{"compound": "zinc-blende gallium(III) phosphide", "space_group": "F-43m, #216", "system": "Mg–vacancy defect pair (Mg_Ga–V_P), charge -3, spin 1/2, about Cs symmetry, nucleus: P with 3 Ga at 2.33 to 2.34 Å and 1 Mg at 2.59 Å, 4.28 Å from the atom with the most spin, mean of 2 alike", "method": "DD-PBE0 on HSE06 geometries", "remark": "the isotropic part lacks core polarization", "isotropic hfcc a(³¹P) [MHz]": 28.8, "³¹P dipolar HFC A_dip (A∥ = A_iso + 2A_dip) [MHz]": 3.20}